* a single Ru adatom on one layer of pseudomorphic Ag on Ru(0001): r2SCAN+rVV10 (remark: not checked against measurements; the added element's arrangement is assumed) hopping diffusion barrier in the easiest direction 0.025 eV
* one Au atom on suspended single-layer 1H-WSe2 with two adjacent Se2 double vacancies, each an empty column, landing site, 77 atoms in the sheet supercell: r2SCAN+rVV10 highest filled level relative to the vacuum (on the atom's side) -4.93 eV, lowest empty level relative to the vacuum (on the atom's side) -4.51 eV
* m-phase HfO2 with P21/c symmetry, polar-phase (011) in-plane lattice, ε_∥ = +2%, this phase in its lowest-energy epitaxial orientation: r2SCAN+rVV10 (remark: not checked against measurements) mean static permittivity (at fixed strain) 19.2, static permittivity normal to the film (at fixed strain, with its long axis at about 45° to the film's normal, its twofold axis in the film's plane and the normal within its obtuse angle) 20.8, mean optical permittivity 4.78, lowest principal static permittivity (at fixed strain) 16.8, middle principal static permittivity (at fixed strain) 19.8, highest principal static permittivity (at fixed strain) 20.9
* IrAl(110) slab with one W atom substituted at the Ir site 2.3 Å below its Al/Ir-terminated surface: rev-vdW-DF2 (remark: this method missed its lab check on pure metals) substitution energy (W taken from solid W, Ir returned to solid Ir) 2.88 eV, segregation energy (from the like site 4.4 Å deep, negative if this site is favored) -0.08 eV
* non-crystalline InGaZnO4 formed by cooling at 3 kelvin per picosecond, O atom (bonded to 1 In, 1 Ga and 2 Zn; 2.91 Å from the defect) at an O vacancy holding two H (charge +2; as one H on metal and a hydroxyl; the missing O was bonded to 1 In, 1 Ga and 1 Zn; nearest metals In at 2.0 Å, Ga at 2.0 Å, Zn at 2.5 Å, Zn at 2.9 Å and Ga at 2.9 Å): r²SCAN (remark: such values missed their lab check; a learned potential made the glass) quadrupole coupling C_Q of ¹⁷O -2.65 MHz, field-gradient asymmetry η 0.49
* amorphous Si3N4 with 4.3 NH2 and 4.3 NH per nm², reaction MoOF4 → MoOF3* + F*, 1.16 nm² cell: rev-vdW-DF2//r2SCAN+rVV10 (remark: r2SCAN+rVV10 missed its lab check on barriers; an electron probably moves on adsorption; its edge-sharing tetrahedra may be unusually reactive; one patch of a glass that a learned potential made; the slab has a lower form) activation barrier (from the adsorbed state) 1.07 eV
* gas-phase reaction Al(SiCl3)Cl2 → AlCl2 + SiCl3: ωB97M(2)//PBE0-D3(BJ) (remark: not checked against measurements) bond dissociation enthalpy at 298 K 291.2 kJ/mol
* α-cristobalite SiO2(101) with 4.9 Q³ silanols/nm², surface O atom (bonded to Si, and to W of the adsorbate; 0.1 Å above the adsorbate-free surface's top heavy atom) beside the adsorbed product of the step O-WF5* + NH3 → O-WF4(NH2)* + HF (earlier: WF6 binds at O-H and loses F as HF), at a coverage of 0.61/nm²: r2SCAN+rVV10 (remark: the product may have lower forms) bond length O-Si 1.65 Å, bond length O-W (to the adsorbate) 1.83 Å
* the aqueous cleavage of the Ge-O bond of GeCl3-OGeH3 (a cluster model of GeO2) by H3PO4, 3 further explicit waters, etchant at 1 mol/L, associative path: PBE0-D3(BJ)/SMD//B3LYP-D4 (remark: this method missed its lab check) Gibbs energy of the reactant complex relative to the separated reactants (25 °C) 30.0 kJ/mol, Gibbs energy of the first transition state relative to the separated reactants (Ge-O forms, 25 °C) 41.8 kJ/mol, Gibbs energy of the first intermediate relative to the separated reactants (adduct, 25 °C) 25.0 kJ/mol, Gibbs energy of the second transition state relative to the separated reactants (2 H transfers, 25 °C) 41.3 kJ/mol, Gibbs energy of the second intermediate relative to the separated reactants (adduct, 25 °C) 43.9 kJ/mol, Gibbs energy of the third transition state relative to the separated reactants (Ge-O breaks, 25 °C) 57.4 kJ/mol
* gaseous Zn(NCO)2, name: bis(isocyanato)zinc: ωB97X-D3(BJ) zero-point energy 0.725 eV, lowest harmonic wavenumber 22 cm-1, highest harmonic wavenumber 2390 cm-1
* amorphous indium gallium zinc oxide with an atomic ratio of In:Ga:Zn = 1:4:1, O atom (bonded to 1 In, 1 Ga and 2 Zn; 3.96 Å from the defect) at interstitial H (charge +1; as a hydroxyl; nearest metals Ga at 2.5 Å, Zn at 2.5 Å, In at 3.0 Å, Ga at 3.4 Å and In at 3.4 Å): LAK on r2SCAN geometries (remark: such values missed their lab check; a learned potential made the glass) quadrupole coupling C_Q of ¹⁷O -1.32 MHz
* the reaction MoONCl3* + H* → MoONCl2* + HCl* on Mo/N-terminated β-Mo2N(001): harmonic transition-state theory on optB88-vdW//rev-vdW-DF2 (remark: the same calculation in rev-vdW-DF2 missed its lab check on barriers; the saddle is mainly another motion than the bond's breaking) log10 of the forward rate constant in s⁻¹ (200 °C, per site at unit coverages) -9.4, log10 of the forward rate constant in s⁻¹ (300 °C, per site at unit coverages) -5.2, log10 of the forward rate constant in s⁻¹ (400 °C, per site at unit coverages) -2.3, log10 of the backward rate constant in s⁻¹ (300 °C, per site at unit coverages) -1.6
* AlAs (F-43m), C on As's site at the antiphase boundary on (110), after sliding sideways from the ideal structure, charge -1: r²SCAN distance from C to its nearest atom (on the site nearest the fault plane) 2.016 Å, distance from C to its nearest atom (far from the fault) 2.018 Å
* LiNbO3 (R3c), LiNbO3-type structure, in compression along [2-1-10], other stresses relaxed: r²SCAN true compressive stress (at 12% compressive strain) 20.1 GPa, true compressive stress (at 14% compressive strain) 21.2 GPa, true compressive stress (at 16% compressive strain) 20.4 GPa
* dissociation of adsorbed CH2N into adsorbed CH2 and N on the Ni/Si-terminated NiSi(111) surface: RPBE//rev-vdW-DF2 (remark: not checked against measurements) reaction energy (each species adsorbed separately) -0.02 eV
* Cl-decorated O vacancy near the interface of amorphous HfO2 on amorphous InGaZn4O7, distance from interface 1 into the amorphous HfO2: 0.2 Å: r²SCAN (remark: one site in one model; the defect moves or rebonds away from this site; a lower structure may be missing; not checked against measurements) binding energy (positive if bound) relative to a free Cl atom (Fermi level at the VBM of amorphous InGaZn4O7) 0.05 eV, binding energy (positive if bound) relative to a free Cl atom (Fermi level at mid-gap of amorphous InGaZn4O7) 0.71 eV, binding energy (positive if bound) relative to a free Cl atom (Fermi level at the CBM of amorphous InGaZn4O7) 1.37 eV
* bare Mo(110), reaction SiH3(NiPr2) → SiH3* + NiPr2* (dissociative adsorption), 1.12 nm² cell: rev-vdW-DF2//r2SCAN+rVV10 (remark: not checked against measurements) adsorption energy before reaction (negative if bound) -2.79 eV, reaction energy (from the separated reactants to the product) -2.90 eV, reaction energy (from the separated reactants to the product, at the best site found) -3.33 eV
* rutile cell of 16 TiO2 formula units with substitution of 1 Al for Ti and 1 Cl for O, most stable arrangement identified, unstressed, Cm (No. 8), ideal rutile frame with a ≤ b, mechanically clamped monodomain at 0 K: r2SCAN+rVV10 with PBEsol's Born charges and ε∞ (remark: this method missed its lab check; the rutile cell can't hold a distortion that may lower it; a very soft mode makes the permittivity uncertain along one axis; the cell is polar, so this may be a frozen ferroelectric's response; undoped rutile TiO2 comes out much too soft) lowest principal static permittivity 55.5, middle principal static permittivity 138, highest principal static permittivity 550
* C at the coincidence interface of Ir(111) with Ta-terminated WC-type TaN(0001), one solute atom per 1.02 nm², matched at 16:13 surface cells, rotated by 13.9°, TaN strained by 2.7% and 2.7%: r²SCAN (remark: not checked against measurements; an idealized interface, with no sites tried inside the TaN; the host has moments that may be an artifact; the conductor would break within itself first) free-surface segregation energy from an interstitial site in bulk Ir (negative if bound) (solute on the TaN fracture surface) -3.55 eV
* pristine m-ZrO2(-111), ordered monolayer of the carboxylic acid C7H6O2 (R-COOH → RCOO* + H*, R = phenyl, H* on a surface anion), packing density 2.25 molecules/nm², 1 per supercell: rev-vdW-DF2 (remark: this kind of calculation missed its lab check) monolayer thickness (from the uncoated surface's top atom to the molecules', not counting H) 3.5 Å
* c-Si, Zr(Si): r²SCAN (remark: may be far off, from a poor partition) Bader charge of the Zr atom (defect charge +2) 1.47 e, Bader charge of the Zr atom (defect charge +1) 1.41 e, Bader charge of the Zr atom (defect charge 0) 1.37 e
* interstitial O in amorphous In-Ga-Zn oxide (In:Ga:Zn = 4:1:1), at a site where it rests at charge 0 as a peroxide ion, with O bonded to In at 2.32 Å, In at 2.35 Å, Zn at 2.49 Å, and O bonded to In at 2.24 Å, In at 2.27 Å, In at 2.62 Å: HSE (remark: a learned potential made the glass; not checked against measurements, and a related check on crystals missed; a single hole may be bound too weakly; one site in one model; includes a lasting rearrangement of the glass) transition level below conduction band (0/-1) 0.12 eV, transition level below conduction band (-1/-2) 1.03 eV, transition level above valence band (0/-1) 2.17 eV, transition level above valence band (-1/-2) 1.25 eV
* gas-phase ion-pair dissociation e⁻ + CHF2CF2CHF2 → CHF2CF2CHF⁺ + F⁻ + e⁻, parent molecule: 1,1,2,2,3,3-hexafluoropropane: r2SCAN-D4//ωB97X-D3(BJ) (remark: not checked against measurements) thermochemical threshold energy at 0 K 10.77 eV
* (3-dimethylaminopropyl)dimethylindium adsorbed on bare β-Ga2O3(010), molecularly adsorbed at 0.73 per nm²: RPBE-D3//r2SCAN+rVV10 (remark: not checked against measurements; partly dissociated, with a bond stretched by over 18%; the surface is metastable, as it has a lower form; at best metastable, as a reacted form is lower in r2SCAN+rVV10) adsorption energy (negative if bound) -2.54 eV
* perovskite cell of 8 SrTiO3 units with 4 of its strontium atoms replaced by barium, one quasi-random cell, stress-free, space group Cc, pseudocubic axes a ≤ b ≤ c, single domain at 0 K and fixed strain: LDA (remark: the same calculation in r2SCAN+rVV10 missed its lab check; seems to include a switch that may be irreversible; the cell is polar, so this may be a frozen ferroelectric's response; omits the quantum motion that keeps real SrTiO3 non-polar) permittivity between fields of ±1 MV/cm (along b) 239, polarization induced by 1 MV/cm (along b, in the stiffer sense) 11.35 μC/cm², energy density stored at 1 MV/cm (along b, in the stiffer sense) 4.38 J/cm³, polarization induced by 1 MV/cm (along b, in the softer sense) 30.82 μC/cm², energy density stored at 1 MV/cm (along b, in the softer sense) 3.88 J/cm³
* gas-phase dissociative electron attachment e⁻ + InMe3(PH3) → InMe2(PH3)⁻ (as loosely held pieces) + CH3: CCSD(T)//ωB97X-D3(BJ) (remark: not checked against measurements) thermochemical threshold energy at 0 K 1.57 eV
* gas-phase reaction MgPhCl → MgCl + Ph: a collision-limit estimate on r2SCAN-D4//PBE0-D3(BJ) (remark: not checked against measurements) log10 of an upper bound on the high-pressure rate constant in s⁻¹ (200 °C) -11.8, log10 of an upper bound on the high-pressure rate constant in s⁻¹ (300 °C) -6.6, log10 of an upper bound on the high-pressure rate constant in s⁻¹ (400 °C) -2.9
* SiO2/Si(001) (model 2), added F atom (bonded to 1 Si at 1.61 Å; 0.2 Å into the amorphous SiO2 from the interface) at a regular Si-Si bond with added 2 F (charge 0; 1.1 Å into the Si from the interface) in a stack: HSE06 ΔSCF (remark: atoms' shifts narrowly missed their lab check; one small model of the interface) core-level F 1s binding energy (from the valence band maximum of Si, calibrated to one measured line) 685.38 eV
* α-Al2O3 (R-3c), vacancy of Al next to a vacancy of O, in its lowest form at each charge: HSE (remark: not checked against measurements) transition level above valence band (+1/0) 1.23 eV, pressure coefficient of the transition level's height above the valence band (+1/0) -4 meV/GPa, pressure coefficient of the transition level's depth below the conduction band (+1/0) 55 meV/GPa
* ZrCl4 adsorption complex on clean Ir(111), molecularly adsorbed at 0.98 per nm²: vdW-DF2 (remark: the same calculation in r2SCAN+rVV10 missed its lab check) adsorption energy (negative if bound) -0.98 eV
* gas-phase electron-impact dissociative ionization SiF3Br + e⁻ → Br⁺ + SiF3 + 2e⁻: B2GP-PLYP-D3(BJ)//ωB97X-D3(BJ) (remark: not checked against measurements) thermochemical threshold energy at 0 K 15.84 eV
* gas-phase ion-pair dissociation e⁻ + BH2(OH) → BH(OH)⁺ + H⁻ + e⁻: PBE0-D3(BJ)//ωB97X-D3(BJ) (remark: not checked against measurements) thermochemical threshold energy at 0 K 10.74 eV